{"formula": "V3GaIn2C3Ge3", "case": "2D sheet", "xc": "PBEsol", "remark": "doubtful: the cell and its end members may not have kept one structure", "enthalpy of mixing from the two-dimensional end members InVCGe and GaVCGe of the same structure type [meV atom⁻¹]": -10.54}
{"formula": "Sr4Te3", "sg": "R-3m", "case": "neutral Sr vacancy (6-fold site), 28-atom cell", "xc": "HSE06", "remark": "doubtful", "total spin moment per cell [μ_B]": 2}
{"formula": "In3Ga4Sb7", "sg": "P1", "xc": "HSE06", "theoretical largest eigenvalue gap in the neighborhood of the Fermi level [eV]": 0.426, "theoretical occupied-unoccupied gap [eV]": 0.426}
{"formula": "β-InSe", "sg": "P63/mmc", "case": "Sr substituting for In, 1 in 16", "xc": "r²SCAN+D3(BJ)", "energy of substitution [eV]": -0.54}
{"formula": "rhombohedral Ba2PtNi intermetallic", "sg": "#160", "case": "(11-20) face, film thickness 6.5 Å", "xc": "optPBE-vdW", "mean density of states in a window of roughly ±0.2 eV centred on EF [states/eV per atom]": 0.964, "spin polarisation of the electronic states near the Fermi level [%]": -4.05, "maximum local spin moment [μ_B]": 0.357}
{"formula": "monoclinic ordered CaHf0.5Zr0.5Sb2", "sg": "#10", "case": "neutral Hf-on-Zr antisite defect (Hf(Zr)), 32 atoms/cell", "xc": "WC", "mean density of states in a window of roughly ±0.4 eV centred on EF [states/eV per atom]": 0.268}
{"formula": "hexagonal NbNi2 intermetallic", "sg": "#194", "case": "neutral Ni-site vacancy (V(Ni)) (site 2 of 2), supercell size: 36 atoms, chemical potential limit: Ni-rich", "xc": "PBEsol", "E_f [eV]": 2.17}
{"formula": "hexagonal cadmium oxide (CdO)", "sg": "#194", "case": "(11-20) face, film thickness 9.6 Å", "experiment": "CdO (Fm-3m): mean surface energy 0.5 J/m² (rough surface enthalpy from heat of dissolution of powder, heat of solution calorimetry)", "xc": "r2SCAN", "surface formation energy [J m⁻²]": 0.94}
{"formula": "TiHf2Se2Te4", "case": "neutral Hf-site vacancy (V(Hf)) in a sheet, 27 atoms/cell", "xc": "LDA", "remark": "doubtful", "workfunction [eV]": 5.19}
{"formula": "monoclinic Sc3SiTe2", "sg": "#12", "case": "I substitutional on Te (I(Te)) (site 2 of 3), sublattice concentration 1/12", "xc": "MACE-MPA-0 (machine-learned potential)", "energy of substitution [eV]": 0.81}
{"formula": "monoclinic barium indium arsenide (BaIn2As2)", "sg": "#10", "case": "Se substitutional on As (Se(As)) (site 2 of 4), 12.5% Se doping", "xc": "PBEsol", "theoretical occupied-unoccupied gap [eV]": 0.000}
{"formula": "LuMoO4Cl", "sg": "P-1", "case": "(001) surface, 13.0 Å film", "xc": "LDA", "VBM depth below vacuum [eV]": 8.18}